DFT results

compound & space group & system & theory & calculated electronic band gap [eV] & experimental value \\
\hline
B2 CoAl & Pm-3m & -0.5% biaxial strain in the (110) plane & DFT (r2SCAN) & 0.00 & unstrained CoAl (Pm-3m): band gap 0 eV (metallic, no gap) \\
4H-ZnS & - & initial structure: P63mc, variant 2 & rSCAN & 2.67 & band gap 3.85 eV (4H) \\
KAgPbN2 & P-4m2 & - & hybrid DFT (HSE06) & 0.00 & - \\
Ta2V3CN4 & Amm2 & - & DFT (r2SCAN) & 0.00 & - \\
TaVO5 & Pnma & -1.2% biaxial strain in the (001) plane & hybrid DFT (HSE06) & 3.50 & - \\
LaCuO2 & R-3m & on the lattice of YCuO2 & hybrid DFT (HSE06) & 4.00 & - \\
ordered PbS0.5Se0.5 & - & nanosheet & hybrid DFT (HSE06) & 1.81 & - \\
FeTa3S6 & P6_322, no. 182 & [0001] axis strained uniaxially by -1.5% & hybrid DFT (HSE06) & 0.00 & unstrained FeTa3S6 (P6322): band gap 0 eV (metallic, no gap) \\
Pt3Pd3CoMn & Pmm2, no. 25 & at the lattice parameters of MnCoPd3Fe3 & PW91 & 0.00 & - \\
h-BN & P63/mmc & +3% uniaxial strain along [11-20], other dimensions held & HSE06@PBE & 4.62 & unstrained BN (hexagonal, P63/mmc): band gap 6.4 eV (approximate) \\
TiPbO3 & R3m, no. 160 & - & DFT (PBE) & 2.04 & - \\
ZrTaTe4 & P2/m, no. 10 & - & rVV10 & 0.00 & - \\
LaFe4P12 & Im-3 & -2.4% uniaxial strain along [111] & PW91 & 0.00 & unstrained LaFe4P12 (LaFe4P12 type, Im-3): band gap 0 eV (a metal, no gap) \\
CaSnSe2 & R-3m & +2.25% biaxial strain in the (11-20) plane, other dimensions held & mBJ & 1.67 & - \\
AuAgCd2 & Fm-3m & - & DFT (PBEsol) & 0.00 & - \\
cubic SnK2Br6 & - & biaxially strained by +0.8% in the (001) plane & PBE0@PBE & 2.99 & - \\